First-principles data

amorphous SiO2 with 4.1 OH per nm², Si atom (in a molecule with no bond to the surface; bonded to 3 C and Cl) of intact adsorbed SiMe3Cl, coverage 0.69 per nm² by r2SCAN ΔSCF on r2SCAN+rVV10 geometries (remark: not checked against measurements; one small patch, and a learned potential made the glass; the surface is metastable, as it has a lower form) => Si 2p3/2 XPS chemical shift vs. Si bonded to 3 C and one Cl in gas-phase TMCS -0.14 eV, initial-state part of the Si 2p3/2 shift (relative to Si bonded to 3 C and Cl in gaseous SiMe3Cl) 0.55 eV, final-state (screening) part of the Si 2p3/2 shift (relative to Si bonded to 3 C and Cl in gaseous SiMe3Cl) -0.69 eV
NH2- and H-passivated Si(100)-2×1 (one of each per dimer, NH2 lining one side of the row and H the other), Si atom (in ClH2Si; bonded to 2 H and Cl, and to N of the surface) of reacted SiH2Cl2 (split into ClH4NSi (with NH2 from the slab, with no bond to the surface) and Cl (on Si)), adsorbate coverage of 0.85 per nm² by r2SCAN ΔSCF on r2SCAN+rVV10 geometries (remark: not checked against measurements; other products may be lower) => Si 2p3/2 CLS (reference: Si bonded to 2 H and 2 Cl in SiH2Cl2 gas) -2.68 eV, initial-state Si 2p3/2 binding-energy shift vs. Si bound to 2 H and 2 Cl in SiH2Cl2(g) -1.58 eV, relaxation part of the Si 2p3/2 XPS chemical shift relative to silicon bonded to 2 hydrogen and 2 chlorine atoms in gas-phase SiH2Cl2 -1.10 eV
H-covered Ru(0001) (θ = 1 ML, fcc sites), Si atom (in C6H19N2Si, which has no bond to the surface; bonded to 2 N and 2 C) of reacted SiMe2(NMe2)2 (turned into C6H19N2Si (with H from the slab, with no bond to the surface)), adsorbate coverage of 0.99 per nm² by PBEsol ΔSCF on r2SCAN+rVV10 geometries (remark: not checked against measurements; other products may be lower; the hole is probably overscreened in this small cell; a charge-transfer final state, so the main line may lie higher) => core-level Si 2p3/2 binding-energy shift (relative to Si bonded to 2 N and 2 C in gaseous SiMe2(NMe2)2, after adding the adsorbate-free surface's work function) 1.94 eV
bare a-InGaZnO4, Si atom (bonded to 3 H and N, and to O of the surface) of intact adsorbed trisilylamine, adsorbate coverage of 0.86 per nm² by HSE06 ΔSCF on r2SCAN+rVV10 geometries (remark: not checked against measurements; one small patch, and a learned potential made the glass; at best metastable, as a reacted form is lower) => Si 2p3/2 BE shift from the gas-phase SiH3(NSi2H6) value for Si with bonds to 3 H and N -0.24 eV
pristine RuAl (110) facet, Si atom (in C4H11NSi; bonded to H and N, and to 2 Ru and Al of the surface) of reacted SiH3(NEt2) (split into C4H11NSi (on Al and Ru) and 2 × H (on Ru)), adsorbate coverage of 1.00 per nm² by r2SCAN ΔSCF on r2SCAN+rVV10 geometries (remark: not checked against measurements; other products may be lower) => core-level Si 2p3/2 binding-energy shift (relative to Si bonded to 3 H and N in gaseous SiH3(NEt2), after adding the adsorbate-free surface's work function) -2.53 eV, initial-state part of the Si 2p3/2 shift (relative to Si bonded to 3 H and N in gaseous SiH3(NEt2), after adding the adsorbate-free surface's work function) 0.85 eV, final-state (screening) part of the Si 2p3/2 shift (relative to Si bonded to 3 H and N in gaseous SiH3(NEt2), after adding the adsorbate-free surface's work function) -3.38 eV
Ir(111), with a quarter layer of O in fcc hollows (2×2), Si atom (in HISi; bonded to H and I, and to O and Ir of the surface) of reacted SiH2I2 (split into HISi (on Ir and O), OH (with O from the slab, with no bond to the surface) and I (on Ir)), coverage 0.98 per nm² by r2SCAN ΔSCF on r2SCAN+rVV10 geometries (remark: not checked against measurements; other products may be lower) => chemical shift of the silicon 2p3/2 binding energy relative to Si with 2 H and 2 I neighbours in SiH2I2 vapour, with the surface's pre-adsorption work function added -1.97 eV, initial-state Si 2p3/2 binding-energy shift vs. Si bound to 2 H and 2 I in SiH2I2(g), with the adsorbate-free surface's work function added 0.23 eV, final-state (screening) part of the Si 2p3/2 shift (relative to Si bonded to 2 H and 2 I in gaseous SiH2I2, after adding the adsorbate-free surface's work function) -2.20 eV
clean C54-TiSi2(001), Si atom (bonded to 2 H and 2 N, and to Si of the surface) of intact adsorbed SiH2(NEt2)2, adsorbate coverage of 0.64 per nm² by PBEsol ΔSCF on r2SCAN+rVV10 geometries (remark: not checked against measurements; the thin slab distorts; the surface is metastable, as it has a lower form; partly dissociated, with a bond stretched by over 18%) => core-level Si 2p3/2 binding-energy shift (relative to Si bonded to 2 H and 2 N in gaseous SiH2(NEt2)2, after adding the adsorbate-free surface's work function) -2.12 eV
bare TiN(100), Si atom (bonded to 3 H and N; one of 2 alike) of intact adsorbed trisilylamine, coverage 0.86 per nm² by PBEsol ΔSCF on r2SCAN+rVV10 geometries (remark: not checked against measurements; at best metastable, as a reacted form is lower) => Si 2p3/2 binding energy shift relative to Si bonded to 3 H and N in gas-phase SiH3(NSi2H6), with the work function of the adsorbate-free surface added -2.22 eV
bare Mo(110), Si atom (bonded to 4 Mo of the surface) of reacted SiCl2 (split into Si (on Mo) and 2 × Cl (on Mo)), coverage 0.89 per nm² by RPBE ΔSCF on r2SCAN+rVV10 geometries (remark: not checked against measurements; other products may be lower) => work-function-corrected Si 2p3/2 binding energy shift vs. Si with 2 bonded Cl neighbours in SiCl2 vapour (Φ of the adsorbate-free surface added) -6.41 eV
bare α-Al2O3 (0001) substrate, Si atom (in C3H9Si; bonded to 3 C, and to O of the surface) of the adsorbed product of the step SiMe3(NMe2) → SiMe3* + NMe2*, adsorbate coverage of 0.73 per nm² by r2SCAN ΔSCF on r2SCAN+rVV10 geometries (remark: not checked against measurements; the product may have lower forms) => Si 2p3/2 core-level shift (CLS) referenced to Si with one N and 3 C neighbors in the free SiMe3(NMe2) molecule -0.47 eV, initial-state part of the Si 2p3/2 shift (relative to Si bonded to N and 3 C in gaseous SiMe3(NMe2)) 0.37 eV, final-state (screening) part of the Si 2p3/2 shift (relative to Si bonded to N and 3 C in gaseous SiMe3(NMe2)) -0.84 eV
clean m-ZrO2(-111), Si atom (in C3H9Si; bonded to 3 C, and to O of the surface) of reacted SiMe3(NHSiMe3) (split into C3H9Si (on O) and C3H10NSi (on Zr)), adsorbate coverage of 0.75 per nm² by r2SCAN ΔSCF on r2SCAN+rVV10 geometries (remark: not checked against measurements; other products may be lower) => core-level Si 2p3/2 binding-energy shift (relative to Si bonded to N and 3 C in gaseous SiMe3(NHSiMe3)) -0.06 eV, initial-state part of the Si 2p3/2 shift (relative to Si bonded to N and 3 C in gaseous SiMe3(NHSiMe3)) 0.94 eV, final-state (screening) part of the Si 2p3/2 shift (relative to Si bonded to N and 3 C in gaseous SiMe3(NHSiMe3)) -1.00 eV
distorted cubic TaN(100) without adsorbates, Si atom (bonded to N of the surface) of reacted SiH4 (split into SiH2 (on N and Ta) and 2 × H (on Ta)), adsorbate coverage of 0.65 per nm² by r2SCAN ΔSCF on r2SCAN+rVV10 geometries (remark: not checked against measurements; the thin slab distorts; the surface is metastable, as it has a lower form; the slab is probably too thin, so it may be 0.4 eV off; other products may be lower) => work-function-corrected Si 2p3/2 binding energy shift vs. Si with 4 bonded H neighbours in SiH4 vapour (Φ of the adsorbate-free surface added) -3.00 eV, initial-state (IS) shift of the Si 2p3/2 core-electron binding energy from that of Si attached to 4 H in gaseous SiH4, corrected by adding the adsorbate-free surface's work function 0.38 eV, relaxation contribution to the Si 2p3/2 chemical shift relative to Si bonded to 4 H in the free SiH4 molecule, after addition of the adsorbate-free substrate's work function -3.38 eV
β-Si3N4(0001) with 6.0 NH2 and 6.0 NH per nm², Si atom (in Cl3Si; bonded to 3 Cl, and to N of the surface) of the adsorbed product of the step N-H* + SiCl4 → N-SiCl3* + HCl, coverage 0.67 per nm² by PBEsol ΔSCF on r2SCAN+rVV10 geometries (remark: not checked against measurements; the product may have lower forms) => Si 2p3/2 binding energy shift relative to Si bonded to 4 Cl in gas-phase SiCl4 -2.83 eV